First-principles data

r²SCAN+U run on LiV8O16 (space group P1, triclinic) finished: net spin moment = 0.36 μB per atom
r²SCAN+rVV10 run on CsAgF4 (space group I4/mcm, tetragonal) finished: calculated VBM–CBM gap = 2.37 eV
r²SCAN run on CuMnTe2 (space group Pna2_1, orthorhombic) finished: largest atomic magnetic moment = 4.20 μB, magnetization = 0.42 T, modulus of the electron spin polarization P(EF) = 100 %, FM stabilisation energy against the most favourable competing order = 57.4 meV per magnetic atom
r²SCAN run on BaUO3 (space group Imma, orthorhombic) finished: net spin moment = 0.40 μB per atom
r²SCAN+U run on Ca2MnTiO6 (space group P2_1/c, monoclinic) finished: crystallographic density Dx = 4.32 g/cc, energy above the convex hull of competing phases = -7 meV/atom
r²SCAN run on RbNi2AsP (space group P4/nmm, tetragonal) finished: bulk modulus B = 43 GPa
r²SCAN run on Na3AlP2 (space group Ibam, orthorhombic) finished: shear modulus = 18 GPa, E-modulus = 45 GPa
r²SCAN run on Sc3TiCo2 (space group Fd-3m, cubic) finished: net spin moment = 0.00 μB per atom
the RPA on the volume (on PBEsol's orbitals) run on Ca3InN3 (space group P6_3/m, hexagonal) finished: V0 (RPA) = 17.35 Å3/atom
r²SCAN+rVV10 run on Ba2Pt3O8 (space group C2/m, monoclinic) finished: mean atomic volume = 15.2 Å3/atom
r²SCAN run on LiNbVF6 (space group P4_2nm, tetragonal) finished: crystallographic density Dx = 4.21 g/cc, energy above the convex hull of competing phases = 98 meV/atom, crystal binding energy relative to isolated atoms = 5.04 eV per atom
r²SCAN run on LaIr3Pt2 (space group P6/mmm, hexagonal) finished: crystallographic density Dx = 16.94 g/cc, energy above the convex hull of competing phases = 36 meV/atom, crystal binding energy relative to isolated atoms = 6.67 eV per atom, DOS at the Fermi level = 0.74 per eV per atom
PBE run on IrSn (space group P2_13, cubic) finished: net spin moment = 0.00 μB per atom
r²SCAN run on YMgNi4 (space group F-43m, cubic) finished: shear modulus = 63 GPa, E-modulus = 163 GPa
r²SCAN run on TlSc5S8 (space group C2/m, monoclinic) finished: enthalpy of formation = -2.01 eV per atom
r²SCAN run on RbCd2SnP3 (space group Ama2, orthorhombic), treated as non-magnetic finished: enthalpy of formation = -0.28 eV per atom